## PbCdNiF6 (space group P-31c, trigonal)
r²SCAN+U results
effective mass of electrons: 0.67 m0

## Pb2Te2O7 (space group Cm, monoclinic)
r²SCAN results
Pb 6s orbital occupancy per atom: 1.9
barycentre of the filled part of the Pb 6s band referenced to the valence band edge Ev: -5.09 eV
Pb 6p orbital occupancy per atom: 0.9
barycentre of the filled part of the Pb 6p band referenced to the valence band edge Ev: -3.14 eV
Te 5s orbital occupancy per atom: 1.0
barycentre of the filled part of the Te 5s band referenced to the valence band edge Ev: -8.96 eV

## Sr3Pt2In3 (space group C2/m, monoclinic)
r²SCAN results
volume-normalised absorption cross-section of a small spherical particle in water over 400–700 nm: 31 μm²/μm³
volume-normalised absorption cross-section of a small spherical particle in water over 700–1350 nm: 5.6 μm²/μm³

## Cr3NiIr4 (space group I4/mmm, tetragonal)
r²SCAN results
atomic volume: 13 Å³ per atom

## KTcBr3 (space group C2/m, monoclinic)
r²SCAN+rVV10 results
principal EFG component Vzz at the K site: 0.43 ×10²¹ V/m²
(Vxx − Vyy)/Vzz at the K site: 0.71
K quadrupolar coupling magnitude: 0.626 MHz
highest NQR transition frequency for K: 0.338 MHz
principal EFG component Vzz at the Tc site: 35.9 ×10²¹ V/m²
(Vxx − Vyy)/Vzz at the Tc site: 0.02

## SrSnSb (space group P4/nmm, tetragonal)
r²SCAN+rVV10 results
absorptive part ε2 of the interband dielectric function averaged from 800 to 2500 nm: 6.0

## Ca3Rh4Ge4 (space group I-43m, cubic)
r²SCAN results
ε2^inter(3 eV): 9.1
ε2^inter(5 eV): 6.1

## ZnGa2GeN4 (space group I-42m, tetragonal)
r²SCAN results
electron DOS effective mass: 0.18 m0
electron effective density of states (Nc) at 300 K: 2e+18 per cm³
energy offset of the second conduction band from the first: 1.55 eV
hole eff. mass: 0.95 m0
hole density-of-states effective mass: 1.3 m0
VB effective density of states at 300 K: 3.5e+19 per cm³

## Ag6Au5Ga (space group C2/m, monoclinic)
r²SCAN results
density of states at the Fermi energy including spin-orbit interaction: 0.27 per eV per atom

## C3H9Cl3MnN2O2 (space group Pca2_1, orthorhombic)
r²SCAN+U+rVV10 results
⟨μ_spin(Mn)⟩ including induced moments: 5 Bohr magnetons

## Rh2ZnIn2 (space group Immm, orthorhombic)
r²SCAN results
bulk elastic modulus: 138 GPa

## Rb3SrIn3I8 (space group R-3m, rhombohedral)
r²SCAN+rVV10 results
distance to the convex hull: 50 meV atom⁻¹
E_coh: 2.84 eV atom⁻¹
ρ: 3.97 g/cc
E_form (SOC): -1.222 eV atom⁻¹

## HfTi2Se6 (space group P-31m, trigonal)
r²SCAN+rVV10 results
interband threshold energy Eib: 0.46 eV
quasi-static Q_LSPR (−ε1/ε2) at 633 nm: 0.06
total solar absorptance of an opaque surface: 59 %
VLT (10 nm film): 49 %
hyperbolic window width: 0.00 eV
absorptive part ε2 of the interband dielectric function averaged from 800 to 2500 nm: 12

## ZrPd14Ag (space group P4/mmm, tetragonal)
r²SCAN results
formation energy per atom: -0.2 eV atom⁻¹

## CaYB12 (space group P4/mmm, tetragonal)
r²SCAN results
Y 4d orbital occupancy per atom: 1.6
centre of gravity of the occupied Y 4d states with respect to the Fermi energy: -4.50 eV
B 2p orbital occupancy per atom: 2.5
centre of gravity of the occupied B 2p states with respect to the Fermi energy: -5.79 eV

## PbMoBr6 (space group C2/m, monoclinic)
r²SCAN+U+rVV10 results
average atomic basin volume of lead from Bader analysis: 23.9 Å3
average atomic basin volume of molybdenum from Bader analysis: 14.9 Å3
average atomic basin volume of bromine from Bader analysis: 36.1 Å3